First-principles data

At the r²SCAN level, TaPt2 on Si(111) shows an interface energy of 0.07 J/m².